Calculated properties

We ran BLYP on the point defect Co$_\text{Ir}$ in BaIr$_{2}$In$_{9}$ intermetallic [P6/mmm, #191] (1 out of 4) and found that its DOS within ~0.4 eV of E$_{F}$ is 0.304 states/eV per atom.
When a MgCu$_{2}$SiS$_{2}$Se$_{2}$(110) slab [Fmm2, #42] (8.3 Å slab) is calculated with BEEF-vdW, the ionisation energy is 5.57 eV.
When Fe$_{3}$Pd$_{2}$Pt$_{2}$Ni$_{2}$ intermetallic [Cm, #8] is calculated with optB88-vdW, the DOS within ~0.4 eV of E$_{F}$ is 0.910 states/eV per atom, the spin polarization near the Fermi level is -51.07 % and the maximum local spin moment is 3.122 Bohr magnetons.
We ran HSE on Bi substituting for Se (next to 4 Cd) in Cd3ZnS2Se2 [P3m1] (1 in 8) (remark: doubtful) and found that its total spin magnetic moment of the cell is 0.004 Bohr magnetons and its maximum local spin moment is 0.001 Bohr magnetons.